r²SCAN predicts that Ni₂HfTe₃(001) surface (#12) (slab thickness = 14.2 Å) has an E_vac − EF of 4.69 eV.